Calculated properties

amorphous oxide with a metal composition of In:Ga:Zn = 1:2:1, O atom (neighbours Zn at 1.96 Å (which has 4 O), In at 2.10 Å (5 O), Ga at 2.14 Å (5 O), In at 2.16 Å (6 O)), defect-free quenched configuration #2 / HSE06 ΔSCF on r2SCAN geometries (remark: not checked against measurements; a learned potential made the glass) / O 1s BE shift vs. mean O BE of the defect-free film -0.11 eV
beta-Ga$_2$O$_3$ [C2/m], Fe substituting for Ga (FeGa), charge +1, spin 2, on the Ga site with 6 O at a mean 2.00 Å, about C1 symmetry, nucleus: Fe with 6 O at 1.84 to 2.16 Å, part of the defect and with the most spin / PBEsol on HSE06 geometries (remark: transition-metal guests' couplings missed their lab check; the ground state is unsure; the orbital term is left out, and may be large) / isotropic component of the ⁵⁷Fe A tensor -14.0 MHz / anisotropic ⁵⁷Fe hyperfine coupling constant b (A∥ = a + 2b) 4.16 MHz
zinc-blende BAs, vacancy–H defect pair (V$_{\mathrm{B}}$–H$_{\mathrm{i}}$), global-minimum configuration found for each charge state / HSE (remark: it may have changed its form; not checked against measurements) / (-1/-2) transition level above the valence band maximum under -2% biaxial (001) in-plane strain, for the lowest-energy orientation 1.114 eV / (-1/-2) transition level above the valence band maximum under +2% biaxial (001) in-plane strain, for the lowest-energy orientation 0.974 eV / ε(-1/-2) − E$_{VBM}$ for the lowest-energy orientation under [110] uniaxial stress at -1% strain 1.075 eV
AlN in the amorphous state, one Kr atom / transition-state theory on PBE0-D3(BJ) on r2SCAN+rVV10 geometries (remark: not checked against measurements; a learned potential made the glass; uncertain by an order of magnitude or more; a real film may be far more permeable; in some cells a lower path may be missing, or the gas only turns or shifts at the saddle) / lg P at 25 °C (permeability P in mol/(m·s·Pa), dilute permeant, median over 5 cells) -158.6 / lg P at 200 °C (permeability P in mol/(m·s·Pa), dilute permeant, median over 5 cells) -105.4 / lg P at 400 °C (permeability P in mol/(m·s·Pa), dilute permeant, median over 5 cells) -78.4
Al(iPr-amd)(C2H5)2 adsorbed on Al-terminated θ-CuAl2(001), iPr-amd: N,N'-diisopropylacetamidinate / detailed balance with unit sticking on optB88-vdW//rev-vdW-DF2 (remark: the same calculation in rev-vdW-DF2 missed its lab check on binding energies) / desorption rate constant at 200 °C, log10(k/s⁻¹) 9.9 / desorption rate constant at 300 °C, log10(k/s⁻¹) 12.0 / desorption rate constant at 400 °C, log10(k/s⁻¹) 13.5
amorphous Si$_3$N$_4$ with 4.3 NH$_2$ and 4.3 NH per 100 Å² of surface, reaction [C3H4F3S]* + MoCl5 → Cl* + [C3H4F3S]MoCl4 at a full inhibitor layer of CF3C2H4SH (bound by CF3C2H4SH + NH2* → C3H4SF3* + NH3; 3.4 per nm²), slab cell with a surface area of 1.16 nm² / HSE06-D3(BJ)//r2SCAN+rVV10 (remark: not checked against measurements; an unconfirmed saddle; its edge-sharing tetrahedra may be unusually reactive; one patch of a glass that a learned potential made; the slab has a lower form) / E$_{TS}$ relative to the separated reactants 0.75 eV / activation barrier from the adsorbed state 1.35 eV
polar orthorhombic (Pca21) Hf0.5Zr0.5O2 with Al on 6.25% of the cation sites, Y on 6.25% of the cation sites and compensating vacancies on 3.12% of the O sites, stress-free, one quasi-random Hf14Zr14Al2Y2O62 cell, single domain, axis 1 the long one and 3 along the polarization as counted from fluorite / HSE (remark: not checked against measurements) / film piezoelectric modulus d33,f under substrate clamping, along c -4.73 pm/V
reaction TiI4* + SiH3* → TiI3* + SiH3I* on Si-terminated C49-TiSi2(021) (axes a < c < b) / RPBE//rev-vdW-DF2 (remark: this method puts whole depositions too far uphill; the surface itself rearranges) / reaction energy for separately adsorbed reactants and products 0.78 eV